1. TiTaNb3 [C2/m]: DFT-r2SCAN permittivity at 633 nm (ε1) -4.4, permittivity at 633 nm (ε2) 13
2. Y2MnO4(AsO4) [I-4m2]: r2SCAN+U shifted to the HSE06 gap refractive index at 589 nm (across c) 1.93, refractive index at 589 nm (along c) 2.10